Computed values

interstitial oxygen near the interface between amorphous Al2O3 and bixbyite In2O3(001), at a depth of 1.9 Å in amorphous Al2O3 from interface 2, bonded to 2 Al + 1 In for q = +2 and to 4 Al for q = -2 by hybrid DFT (HSE06) (remark: one site in one model; a metastable level; the glass itself may hold the carrier; the defect moves or rebonds away from this site; its depth differs with its charge; this method missed its lab check; includes rebonding) → vertical level above valence band of bixbyite In2O3 (charge -2 to -1) 0.59 eV, ionic relaxation energy in charge state -1 after a vertical transition from charge state -2 1.74 eV, 1D configuration coordinate offset ΔQ, charge states -1/-2 13.8 amu^½ Å